the gas-phase dissociative electron attachment e⁻ + SiHMe → SiH⁻ + CH3 was studied in PBE0-D3(BJ)//ωB97X-D3(BJ) (remark: not checked against measurements), where its thermodynamic threshold (T = 0 K) equals 1.70 eV.

An Y-for-B substitution in zinc-blende BP (Δμ$_{i}$ = 0 for all elements, relative to the elemental phases) was studied in DFT-HSE06 (remark: not converged with the cell's size; a hybrid suits this metal reservoir poorly; not checked against measurements), where its energy of formation for net charge +2 with the electron chemical potential at the VBM equals 4.02 eV.

the aqueous cleavage of the Si-Si bond of SiH2-SiH2 in the ring SiH2(SiH2)4 (a cluster model of amorphous silicon) by HF2⁻ (3 further explicit waters, etchant at 1 mol/L, associative path) was studied in ωB97M-V/C-PCM//B3LYP-D4 (remark: this method missed its lab check; rough, as its top isn't a saddle), where its maximum Gibbs energy rise from the reactants or any minimum to a later transition state at 25 °C equals 79.2 kJ/mol and its log10(k$_{Eyring}$/s⁻¹) per bond at 25 °C with 1 mol/L etchant equals -1.1.

An O atom (bonded to 3 In and 1 Zn; 3.93 Å from the defect) at an O vacancy holding one H (charge +1; as H on metal; the missing O was bonded to 4 In; nearest metals In at 2.1 Å, In at 2.3 Å, In at 2.3 Å, In at 2.5 Å and Ga at 3.5 Å) in amorphous In-Ga-Zn oxide (In:Ga:Zn = 3:1:2) was studied in DFT-r2SCAN (remark: such values missed their lab check; a learned potential made the glass), where its C_Q(¹⁷O) equals -3.17 MHz and its asymmetry parameter η of the electric field gradient tensor equals 0.88.

Within r²SCAN+rVV10, a Cl atom (in Cl3Hf; bonded to Hf; one of 3 alike) of the adsorbed product of the step HfCl4 → HfCl3* + Cl* on clean Si(100)-p(2×2) with buckled dimers (coverage 0.85 × 10¹⁴ cm⁻²) (remark: the product may have lower forms) is found to have a Cl-Hf bond distance of 2.38 Å and a height h above the top non-H atom of the adsorbate-free slab of 1.4 Å.

The reaction Ru(tmm)(CO)3 → Ru(tmm)(CO)2* + CO (Ru(tmm)(CO)3 = tricarbonyl(trimethylenemethane)ruthenium) at a full inhibitor layer of acetic acid (bound by AcOH + OH* → C2H3O2* + H2O; 0.7 per nm²) on SiOCH model surface of methylated a-SiO$_{2}$ (2.8 Si-CH$_{3}$/nm², 1.4 OH/nm²) (10 Pa gas pressure, 1.45 nm² cell) was studied in transition-state theory on HSE06-D3(BJ)//r²SCAN+rVV10 (remark: not checked against measurements; one patch of a glass that a learned potential made; the slab may have a lower form; with estimated vibrations), where its E$_{a}$ for desorption of the gaseous product (Arrhenius, 250 °C) equals 0.14 eV and its log10 of the rate coefficient for desorption of the gaseous product in s⁻¹ at 250 °C equals 12.7.

Within PBEsol on r²SCAN+rVV10 geometries, the 180° domain wall on (010) in polar orthorhombic (Pca21) Hf$_{0.982}$Si$_{0.018}$O$_{2}$ (tetragonal distortion pattern reversed across the wall, polar layers aligned, Pbca-like at the wall, single random configuration of 168 sites) (remark: not checked against measurements) is found to have a σ$_{DW}$ of -27 mJ/m².

the reaction ZrHF$_{2}$⁺(g) → ZrF$_{2}$(g) + H⁺(g) was studied in ωB97M-V//ωB97X-D3(BJ) (remark: not checked against measurements; a ground state's spin is unsure), where its D(0 K) equals 9.03 eV.

An O atom (bonded to 4 In; 2.49 Å from the defect) at an O vacancy holding two H (charge 0; as two H on metals; the missing O was bonded to 2 In and 1 Ga; nearest metals Ga at 1.9 Å, In at 2.3 Å, In at 2.3 Å, In at 3.5 Å and Zn at 4.0 Å) in low-density non-crystalline InGaZnO$_{4}$ (mass density 4.75 g/cm³) was studied in HSE06 on r²SCAN geometries (remark: such values missed their lab check; a learned potential made the glass; the sign means little, as η is near 1), where its C_Q(¹⁷O) equals 2.13 MHz.

perovskite SrTiO3 with 1 Sc for Ti and 1 Nb for Ti in 4 formula units (lowest arrangement found, stress-free, space group P1, pseudocubic axes a ≤ b ≤ c) was studied in DFT-PBEsol (remark: not checked against measurements; functionals disagree on how polar it is; omits the quantum motion that keeps real SrTiO3 non-polar; includes local shifts around the defects), where its site-averaged Ti polar displacement δ$_{a}$ equals 0.072 Å, its average polar displacement of Ti along b equals 0.072 Å and its average polar displacement of Ti along c equals 0.012 Å.

the gas-phase reaction ReO3Et → ReO3H + C2H4 was studied in transition-state theory on PBE0-D3(BJ) (remark: not checked against measurements), where its log10 of the high-pressure-limit rate constant in s⁻¹ at 200 °C equals -15.8, its log10 of the high-pressure-limit rate constant in s⁻¹ at 300 °C equals -10.8 and its log10 of the high-pressure-limit rate constant in s⁻¹ at 400 °C equals -7.3.

Within r²SCAN + Boltzmann transport with a constant relaxation time, YOsB$_{2}$ (Pnma, No. 62) (after r2SCAN structural relaxation, unit cell with b < a < c) (remark: this method missed its lab check on Hall coefficients for a constant mean free path; a component's sign depends on the scattering that is assumed) is found to have an ordinary R$_{H}$ (B ∥ a, B → 0, 295 K) of -16.7 ×10⁻¹⁰ m³/C, an ordinary Hall coefficient R$_{0}$ at 295 K in a weak field parallel to b (negative for electron-like carriers) of -7.51 ×10⁻¹⁰ m³/C, a 295 K low-field ordinary Hall coefficient (B along c, electrons negative, holes positive) of -7.64 ×10⁻¹⁰ m³/C and a 295 K ordinary Hall coeff. (low field, avg. over directions, − for electrons, + for holes) of -10.6 ×10⁻¹⁰ m³/C.